When an In atom (bonded to 5 O; 2.86 Å from the defect) at an O vacancy holding two H (charge 0; as two H on metals; the missing O was bonded to 2 In and 1 Ga; nearest metals Ga at 1.8 Å, In at 2.3 Å, Zn at 2.8 Å, In at 2.9 Å and Zn at 3.5 Å) in non-crystalline InGaZnO4 formed by cooling at 270 kelvin per picosecond is calculated with HSE06 on r2SCAN geometries (remark: such values missed their lab check, which had only other elements; a learned potential made the glass; includes a lasting rearrangement of the glass; the sign means little, as η is near 1), the ¹¹⁵In NMR quadrupolar coupling parameter C_Q is 171 MHz.